{"formula": "CH₃CHCHN(CH₃)CH₃/Ni₂Al₃(10-11) (Al-terminated)", "xc": "detailed balance with unit sticking on optB88-vdW//rev-vdW-DF2", "remark": "the same calculation in rev-vdW-DF2 missed its lab check on binding energies", "log10 of the desorption rate constant in s⁻¹ at 200 °C": -4.5, "log10 of the desorption rate constant in s⁻¹ at 300 °C": -0.3, "log10 of the desorption rate constant in s⁻¹ at 400 °C": 2.6}